- tetragonal TiIr (111) surface: PBE surface energy 2.2 J/m2